formula	space group	functional	result
ZnIn2GeO6	R3	r2SCAN meta-GGA	K/μ 2.33; longitudinal sound velocity 5.89 km/s; shear wave velocity 3.08 km/s; average acoustic velocity 3.44 km/s; θ_D 458 K; minimal lattice thermal conductivity (k_min) 1.3 W m⁻¹ K⁻¹
Ta4Nb2Ga3C3	C2/c	r2SCAN meta-GGA	electric field gradient V_zz at Nb 3.55 ×10²¹ V/m²; EFG asymmetry parameter η at the Nb site 0.10; abs(C_Q) for Nb 27.5 MHz; highest pure quadrupole resonance frequency of niobium 4.57 MHz
BaY2Si2O7F2	P-1, triclinic	HSE06 hybrid DFT	calculated E_g 6.9 eV
YAuO	P4/nmm	r2SCAN meta-GGA	optical dielectric constant (real part, 633 nm) 7.0; ε″(633 nm) 23
BaTmPuO6	P-31c, trigonal	r2SCAN meta-GGA	electron effective mass m* 20.00 m_0
Li2PtAl	F-43m	r2SCAN meta-GGA	optical dielectric constant (real part, 633 nm) -15; ε″(633 nm) 6.2
Cs2TlCu2Cl7	I4/mmm, tetragonal	HSE06 hybrid DFT	size of the largest magnetic moment inside any copper atomic sphere 0.69 μ_B
Y2Ni3AgGe4	P-4m2	r2SCAN meta-GGA	average Y Bader charge 1.74 e; average Ni Bader charge -0.50 e; average Ag Bader charge -0.43 e; average Ge Bader charge -0.39 e